Calculations on hexagonal Pd6Ge2Si (No. 189) (P-62m ordering, 42% unlike pairs) with SevenNet-l3i5 (machine-learned potential) yield an energy relative to the P-62m order with 50% unlike pairs of 26.52 meV/atom.